{"formula": "RaWF6", "sg": "R-3m, rhombohedral", "xc": "PBEsol", "remark": "doubtful: it relaxed to a cell whose proportions differ from the given one's by over 8%", "volume per atom [Å3/atom]": 15.6}